Calculations on a surface Al atom (bonded to 3 O, and to F of the adsorbate; 0.2 Å above the adsorbate-free surface's top heavy atom) beside intact adsorbed hexafluorobutadiene on clean α-Al2O3(0001) (areal coverage of 0.73 per square nanometer) with r2SCAN ΔSCF on r2SCAN+rVV10 geometries (remark: its lab check passed, but had no case like this; its calibration, in a metal, may not carry over) yield an Al 2p3/2 core-electron binding energy (CEBE) from the adsorbate-free substrate's vacuum level on a scale anchored to one measured line of 79.02 eV.